Cs2SnI6 in Fm-3m, (111) surface, 7.0 Å film | PET-OMat-S (machine-learned potential) | specific surface energy: 0.03 J/m2
Li2FCl(11-20) slab in P3m1, film thickness 14.2 Å | RPBE (remark: doubtful: it includes the strain energy of another functional's geometry) | specific surface energy: -0.10 J/m2